DFT results

1. gas-phase dissociative electron attachment e⁻ + Hf(OMe)4(CO) → Hf(OMe)3(CO)⁻ + OCH3: ωB97M-V//ωB97X-D3(BJ) (remark: not checked against measurements) 0 K thermochemical threshold energy 3.82 eV
2. gas-phase dissociative electron attachment e⁻ + SnCl3(acac) → SnCl3⁻ + acac, acac: acetylacetonato: r2SCAN-D4//ωB97X-D3(BJ) (remark: not checked against measurements) 0 K thermochemical threshold energy -0.98 eV